{"formula": "NH3-assisted aqueous-phase reaction Ge(OH)3-GeH3 + H2O (Ge–Ge cleavage, Ge cluster model)", "case": "plus 3 explicit H2O, etchant conc. 1 M, proceeding associatively", "xc": "LC-ωPBE-D3(BJ)/SMD//B3LYP-D4", "remark": "this method missed its lab check; ωB97M-V's barriers for Ge and SiGe are far above those from measured etch rates", "ΔG‡ at 25 °C (maximum rise in G from the reactants or any prior minimum) [kJ/mol]": 116.7, "common logarithm of the transition-state theory (TST) rate per bond per second in 1 molar etchant at 25 °C": -7.7}
{"formula": "In-Ga-Zn oxide (amorphous, 2:1:3 metal atomic ratio)", "case": "Zn atom (bonded to 4 O at 1.97 to 2.06 Å), quenched, defect-free, sample ID 4", "xc": "r2SCAN with semicore states", "remark": "such values missed their lab check; a learned potential made the glass", "⁶⁷Zn quadrupole coupling constant (C_Q) [MHz]": -11.2}
{"formula": "hydroxyl-terminated monoclinic HfO2(-111) with 2.3 terminal and 2.3 bridged OH per nm²", "case": "band of the Mo-O stretch of O bonded to Hf and Mo (one mode per cell) at the reacting site after the step O-MoO2Cl* + H2O → O-MoO2(OH)* + HCl (earlier: MoO2Cl2 binds at O-H and loses Cl as HCl), 1.3 nm² per periodic cell", "xc": "rev-vdW-DF2", "remark": "the product may have lower forms", "mean length of the bonds involved in the stretch [Å]": 1.792}
{"formula": "Cu-for-Al substitution at the CSL interface of RuAl(110) and WC-type TaN(0001) (Ta-terminated)", "case": "one impurity atom per 1.51 nm², near-coincidence match of 6:10 surface cells, in-plane rotation 24.7°, misfit accommodated by straining TaN 1.6% and -0.5%", "xc": "r2SCAN", "remark": "not checked against measurements; an idealized interface, with no sites tried inside the TaN; the host has moments that may be an artifact; its electronic state is unsure; may not be fully relaxed; the conductor would break within itself first", "free surface segregation energy, bulk RuAl substitutional site → RuAl fracture surface (negative when surface-bound) [eV]": -0.26}
{"formula": "rhombohedral barium titanate", "sg": "R3m, no. 160", "case": "interstitial Zn atom, growth conditions chosen to minimise the dopant's formation energy, Zn chemical potential 0 eV referenced to the element", "xc": "r2SCAN with HSE06 band edges", "remark": "a lower state may be missing; not checked against measurements", "defect formation energy ΔH_D,q (q = +2, E_F = E_V) [eV]": -1.76, "defect formation energy ΔH_D,q (q = +1, E_F = E_V) [eV]": 1.78, "midgap formation energy [eV]": 2.20}
{"formula": "isolated platinum adatom on the (111) surface of gold subjected to 1.5% tensile biaxial strain", "xc": "r2SCAN+rVV10", "remark": "not checked against measurements", "adatom migration barrier for hopping in the most favourable direction [eV]": 0.201}
{"formula": "SnSSe/GaSe van der Waals bilayer in AbbA BaC stacking, upper SnSSe layer with Se facing GaSe, S facing vacuum and Sn in between", "case": "stacking listed bottom to top, anions in uppercase, layers strained to a common in-plane lattice constant", "xc": "optB86b-vdW", "remark": "not checked against measurements", "VBM relative to the vacuum level above [eV]": -6.268, "conduction band edge E_c relative to the vacuum level on the upper side [eV]": -5.642}
{"formula": "ordered Hf0.5Zr0.5O2", "sg": "Pc, no. 7", "case": "F–W complex (F(O)–W(Hf)), polar orthorhombic phase, Hf and Zr in alternate (001) planes, charge +1, spin 1, on the O site with 2 Hf and 1 Zr at a mean 2.11 Å, about C1 symmetry, nucleus: Hf with 7 O at 2.05 to 2.26 Å, 3.48 Å from the atom with the most spin", "xc": "HSE06", "remark": "hardly checked against measurements for such a metal; the isotropic part lacks core polarization", "principal component of A(¹⁷⁷Hf) with the smallest absolute value [MHz]": 6.30, "principal component of A(¹⁷⁷Hf) with the second-largest magnitude [MHz]": 6.58, "¹⁷⁷Hf A-tensor eigenvalue of largest magnitude [MHz]": 7.46}
{"formula": "GaAl3P4", "sg": "P-43m", "case": "Ru on Ga's site, an ordered alloy, with the pure elements as reservoirs", "xc": "r2SCAN with HSE06 band edges", "remark": "not checked against measurements", "midgap formation energy [eV]": 2.31, "lowest-formation-energy charge state at midgap [e]": 0.00}
{"formula": "the reaction Al(C2H5)2F* → Al(C2H5)2* + F* on Al/Ru-terminated RuAl(110)", "xc": "rev-vdW-DF2", "length of the breaking Al-F bond in the transition state [Å]": 2.88, "imaginary frequency of the transition state (magnitude, rigid slab) [cm-1]": 56, "net QTAIM charge on the adsorbate in the transition state [e]": -0.07, "ZPE(TS) − ZPE(reactant state) [eV]": -0.02}
{"formula": "c-boron nitride", "case": "substitutional Fe impurity at the B site, defect charge -2, spin moment 3 μ_B, concentration 1·10²⁰ cm⁻³, RTA solution at T = 300 K, neglecting scattering by free electrons and holes", "xc": "r2SCAN + T-matrix and Boltzmann transport", "remark": "this method missed its lab check on dopants that give free carriers; the defect's scattering is probably a little low; leaves out scattering by the defect's spin or reorientation", "ν at 50% cumulative κ_L [THz]": 9.3, "phonon mean free path ℓ at which the normalised accumulated κ is 50% [nm]": 120}
{"formula": "amorphous In-Ga-Zn oxide (In:Ga:Zn = 1:2:1)", "case": "O atom (bonded to 1 Ga and 3 Zn; 2.48 Å from the defect) at an O vacancy with one H 3.9 Å away (charge -1; as H on metal; the missing O was bonded to 1 In and 2 Ga; the metals nearest to the vacant site are In at 1.4 Å, Ga at 1.7 Å, Zn at 2.2 Å, Ga at 2.8 Å and Zn at 3.6 Å)", "xc": "r2SCAN", "remark": "not checked against measurements; a learned potential made the glass; metals trap two of the electrons, and in HSE06 such forms are almost never as stable as charge +1; without the cell's charged background, about 0.2 eV higher per unit of positive charge; with the core hole its sign may differ", "initial-state oxygen 1s core-electron binding energy minus its mean value in the film without defects [eV]": 0.30, "O 1s binding energy shift in the initial-state approximation, relative to the same atom without the defect [eV]": -0.02}
{"formula": "interstitial H in amorphous In-Si-Zn oxide (In:Si:Zn = 3:1:2)", "case": "145-atom sample no. 1", "xc": "r2SCAN", "remark": "a learned potential made the glass; the activation energy is too high, to judge by measurements on In-Ga-Zn oxides", "long-range migration enthalpy E_m from the ground-state site, q = +1 [eV]": 1.32}
{"formula": "Ga2O3 in the amorphous state", "case": "Ga atom (neighbours O at 1.91, 1.91, 1.96 and 2.01 Å; H at 1.57 Å; nearest metal Ga at 2.77 Å; 1.57 Å from the defect) at an O vacancy with one H 2.1 Å away (charge -1; as H on metal; the missing O was bonded to 3 Ga; the metals nearest to the vacant site are Ga at 1.4 Å, Ga at 1.6 Å, Ga at 2.2 Å, Ga at 3.2 Å and Ga at 3.6 Å)", "xc": "HSE06 ΔSCF on r2SCAN geometries", "remark": "not checked against measurements; a learned potential made the glass; metals trap two of the electrons; without the cell's charged background, about 0.2 eV higher per unit of positive charge", "XPS chemical shift ΔE_b of the Ga 2p level relative to its mean in the defect-free film [eV]": -0.41}
{"formula": "gaseous Zr(SiCl3)Cl3", "case": "name: trichloro(trichlorosilyl)zirconium", "xc": "G0W0@ωB97X-D3(BJ)//ωB97X-D3(BJ)", "remark": "not checked against measurements", "negative of the energy of occupied level 1 relative to vacuum, counted from the highest, degenerate levels grouped [eV]": 9.9, "negative of the energy of occupied level 2 relative to vacuum, counted from the highest, degenerate levels grouped [eV]": 11.7, "negative of the energy of occupied level 3 relative to vacuum, counted from the highest, degenerate levels grouped [eV]": 12.1, "negative of the energy of occupied level 4 relative to vacuum, counted from the highest, degenerate levels grouped [eV]": 12.4, "negative of the energy of occupied level 5 relative to vacuum, counted from the highest, degenerate levels grouped [eV]": 12.7, "negative of the energy of occupied level 6 relative to vacuum, counted from the highest, degenerate levels grouped [eV]": 13.1}
{"formula": "In2O3 in the amorphous state", "case": "O atom (bonded to 3 In; 3.48 Å from the defect) at an O vacancy (charge +2; the missing O was bonded to 3 In; nearest metals In at 2.0 Å, In at 2.1 Å, In at 2.2 Å, In at 3.4 Å and In at 3.6 Å)", "xc": "LAK on r2SCAN geometries", "remark": "such values missed their lab check; a learned potential made the glass", "¹⁷O quadrupolar coupling constant C_Q [MHz]": 5.17}